Simulation summary

| formula | symmetry | case | functional | Na vacancy migration barrier along the lowest-energy path [eV] |
|---|---|---|---|---|
| Na3SbTe3 | P2_13 | ion: Na, by: vacancy, directions: 1 | r2SCAN (on a learned potential's structures, which DFT didn't relax again where its forces were small, with any size correction from that potential's own relaxations) | 0.36 |